{"compound": "F-decorated O vacancy near the interface of amorphous Al₂O₃ on amorphous InGaZnO₄", "system": "2.4 Å into the amorphous InGaZnO4 from interface 1", "method": "HISS", "remark": "one site in one model; a nearby site is lower; a lower state of another sort isn't counted; a lower structure may be missing; not checked against measurements", "energy required to remove the F atom to a free atom, with the Fermi level at the VBM of amorphous InGaZnO₄ [eV]": 2.64, "F binding energy with EF at midgap of a-InGaZnO₄ (free-atom reference, positive = bound) [eV]": 4.41}
{"compound": "O vacancy with added F near the interface of La-doped HfO2/SiO2 on Si(001)", "system": "0.2 Å into the amorphous HfO2 from interface 2, the first interface of SiO2 with HfO2", "method": "HISS", "remark": "one site in one model; not checked against measurements", "binding energy of F relative to a free F atom (positive if bound), charge state +1 before and after binding [eV]": 6.39}
{"compound": "F-decorated O vacancy near the interface of amorphous HfO₂ on amorphous InGa₃Zn₂O₈", "system": "0.2 Å into the amorphous HfO2 from interface 1", "method": "r2SCAN", "remark": "one site in one model; includes a wider rearrangement of the stack; a lower structure may be missing; not checked against measurements", "energy required to remove the F atom to a free atom, with the Fermi level at the VBM of amorphous InGa₃Zn₂O₈ [eV]": 2.77, "F binding energy with EF at midgap of a-InGa₃Zn₂O₈ (free-atom reference, positive = bound) [eV]": 3.62, "energy required to remove the F atom to a free atom, with the Fermi level at the CBM of amorphous InGa₃Zn₂O₈ [eV]": 4.48}
{"compound": "missing O atom with F added, near the boundary of amorphous SiO₂ on amorphous InGaZnO₄ (model 2)", "system": "6.6 Å into the amorphous InGaZnO4 from interface 1", "method": "r2SCAN", "remark": "one site in one model; not checked against measurements", "binding energy of F relative to a free F atom (positive if bound), charge state +1 before and after binding [eV]": 6.50, "energy required to remove the F atom to a free atom, with the Fermi level at the CBM of amorphous InGaZnO₄ [eV]": 6.11}
{"compound": "•C≡Si3 center with F added close to the SiO₂/4H-SiC{0001} interface", "system": "1.0 Å into the 4H-SiC from interface 2, the C face, (000-1), of 4H-SiC against SiO2", "method": "r2SCAN", "remark": "one site in one model; the site was built around H, so may be tight; a lower structure may be missing; not checked against measurements", "binding energy of F relative to a free F atom (positive if bound), charge state 0 before and after binding [eV]": 3.85, "binding energy with respect to free atomic fluorine (positive when bound) for EF at the valence band edge of 4H-SiC [eV]": 3.85, "E_bind(F) (isolated-atom reference, exothermic positive, EF at midgap of 4H-SiC) [eV]": 3.85, "energy cost of removing the bound F as a free atom with EF at the conduction band edge of 4H-SiC [eV]": 2.62}
{"compound": "an O vacancy with added F near the interface of Al2O3 on GaN(0001)", "system": "0.8 Å into the amorphous Al2O3 from interface 1, the Ga face, (0001), of GaN against Al2O3", "method": "HISS", "remark": "one site in one model; not checked against measurements", "binding energy of F relative to a free F atom (positive if bound), charge state +1 before and after binding [eV]": 6.74, "F binding energy Eb (free-atom reference, positive if bound, EF at the GaN CBM) [eV]": 4.97}
{"compound": "F-decorated O vacancy near the interface of amorphous HfO₂ on amorphous InGaZnO₄", "system": "2.4 Å into the amorphous InGaZnO4 from interface 1", "method": "HISS", "remark": "one site in one model; includes a wider rearrangement of the stack; not checked against measurements", "binding energy of F relative to a free F atom (positive if bound), charge state +1 before and after binding [eV]": 5.82}
{"compound": "F-decorated O vacancy near the interface of amorphous HfO₂ on amorphous In₃GaZn₂O₈", "system": "0.5 Å into the amorphous In3GaZn2O8 from interface 2", "method": "HISS", "remark": "one site in one model; not checked against measurements", "binding energy of F relative to a free F atom (positive if bound), charge state +1 before and after binding [eV]": 6.28}
{"compound": "a regular Si-Si bond with added F near the interface of nitrided SiO2 on Si(001)", "system": "1.2 Å into the Si from interface 1", "method": "r2SCAN", "remark": "one site in one model; the defect moves or rebonds away from this site; not checked against measurements", "binding energy of F relative to a free F atom (positive if bound), charge state 0 before and after binding [eV]": 4.11}
{"compound": "a Si dangling bond (backed by three Si) with added F near the interface of HfO2 on Si(001)", "system": "0.7 Å into the Si from interface 2, the lower (001) face of Si against HfO2", "method": "HISS", "remark": "one site in one model; the site was built around H, so may be tight; a lower structure may be missing; the passivant also bonds to other atoms; not checked against measurements", "binding energy of F relative to a free F atom (positive if bound), charge state 0 before and after binding [eV]": 6.21, "binding energy relative to an isolated F atom with the Fermi level at the Si valence band maximum (positive = bound) [eV]": 6.17, "F detachment energy to a free atom (electron chemical potential at Si midgap, positive if bound) [eV]": 5.81, "Eb vs. free F atom (EF = EC of Si, positive if bound) [eV]": 5.10}
{"compound": "regular Si-Si bond with added F near the interface of Si4O5N2 on Si(001)", "system": "1.0 Å into the Si from interface 1", "method": "r2SCAN", "remark": "one site in one model; not checked against measurements", "binding energy relative to an isolated F atom with the Fermi level at the Si valence band maximum (positive = bound) [eV]": 4.92, "F detachment energy to a free atom (electron chemical potential at Si midgap, positive if bound) [eV]": 4.54}
{"compound": "a Ga dangling bond (backed by two As and one O) with added F near the interface of Al2O3 on cation-terminated In0.5Ga0.5As(001)", "system": "0.4 Å into the In0.5Ga0.5As from interface 1, the upper cation-terminated (001) face of In0.5Ga0.5As against Al2O3", "method": "HISS", "remark": "one site in one model; the site was built around H, so may be tight; a lower structure may be missing; not checked against measurements", "binding energy of F relative to a free F atom (positive if bound), charge state 0 before and after binding [eV]": 5.37, "binding energy relative to an isolated F atom (positive if bound) with the Fermi level at the valence band maximum of In₀.₅Ga₀.₅As [eV]": 4.37, "F binding energy Eb (free-atom reference, positive if bound, EF at In₀.₅Ga₀.₅As midgap) [eV]": 4.79, "F binding energy Eb (free-atom reference, positive if bound, EF at the In₀.₅Ga₀.₅As CBM) [eV]": 5.20}